PET-OMat-S (machine-learned potential) run on As2SeS2, sheet, +2% biaxial strain in its plane finished: energy relative to the unstrained cell = 2.499 meV/atom, mean in-plane stress, positive in tension = 0.362 N/m
PBEsol run on GeN2OSi (P21, No. 4), under biaxial strain of -0.75% in the (010) plane finished: energy relative to the unstrained cell = 1.324 meV/atom, mean in-plane stress, positive in tension = -1.850 GPa
PET-MAD-S 1.6 (machine-learned potential) run on Cu3PSb (Pmm2) (remark: doubtful: it relaxed to a cell whose proportions differ from the given one's by over 8%) finished: shear modulus (Hill average) = 18.80 GPa, Young's modulus (Hill average) = 51.28 GPa
PBEsol run on In2Ga3AlP6 (P3m1) finished: calculated smallest direct gap = 0.844 eV
rev-vdW-DF2 run on C3GeSi4 (Pmm2, No. 25), under 8 GPa finished: volume = 12.6 Å³/atom
B3LYP run on wurtzite CdS (P63mc) finished: calculated band gap = 2.35 eV [observed: band gap 2.42 eV (hexagonal)]
PBE run on MoTe2, 2D slab, biaxial strain ε_∥ = +2.4% finished: ionization potential = 5.00 eV
PBEsol run on As2CCa2Y2 (P-6m2, No. 187), [0001], [1-100] shear strain component = +4.5% finished: energy relative to the unstrained cell = 4.628 meV/atom, shear stress = 1.295 GPa
PET-MAD-S 1.6 (machine-learned potential) run on MoW2 (P-3m1, No. 164), biaxially strained by +1.5% in the (0001) plane, cell otherwise fixed finished: lowest optical phonon at the zone centre (negative if imaginary) = 153.1 cm⁻¹
PET-OMat-S (machine-learned potential) run on Zr2GeSiO8 (R3m), at 6 GPa finished: volume = 23.5 Å³/atom
vdW-DF-cx run on cubic NNb (remark: doubtful) finished: density of states within about 0.2 eV of the Fermi level = 0.448 states/eV per atom
revPBE run on Fe5Ni2Pt3 (P4/mmm, No. 123) finished: magnetic moment = 1.65 μB/atom
PBEsol run on Al2GaInN6Sc2 (C2, No. 5), 71% unlike-species pairs, C2 ordering finished: lattice constant a = 5.346 Å, lattice constant b = 9.169 Å, lattice constant c = 5.343 Å, density = 5.568 g/cm³, mean distance to the nearest neighbour = 2.089 Å
PBEsol run on hcp Pt, under biaxial strain of +3% in the (0001) plane finished: lattice constant a = 2.810 Å, lattice constant c = 4.526 Å, density = 20.94 g/cm³, mean distance to the nearest neighbour = 2.784 Å, shortest distance from Pt to its first shell of neighbours = 2.784 Å, longest distance from Pt to its first shell of neighbours = 2.810 Å [observed: unstrained Pt (fc cubic, Fm-3m): density 21.5 g/cm³ (293 K)]
r2SCAN+rVV10 run on InGaNSb (Cm) finished: formation energy = -0.03 eV/atom
PBEsol run on Ge2LaRu2 (I4/mmm, No. 139), biaxially strained by +2% in the (110) plane, cell otherwise fixed finished: lowest optical phonon at the zone centre (negative if imaginary) = 92.66 cm⁻¹